Simulation summary

[SCAN+rVV10] Fe5RhPd2 (I4/mmm): total magnetic moment per atom = 2.05 Bohr magnetons per atom